1. RuNaS₂ [P3̄m1]: DFT-HSE06 (remark: doubtful: a missing or small moment may come from starting with too little spin, or none) calculated band-gap energy 0.00 eV
2. Sn₂AgSe₃ [Immm]: DFT-PBEsol calculated band-gap energy 0.00 eV
3. NiCuPt₄W₂ [P4/nmm]: DFT-PBEsol calculated band-gap energy 0.00 eV
4. BiAuPbSe₃ [P2₁/m]: TM calculated band-gap energy 0.00 eV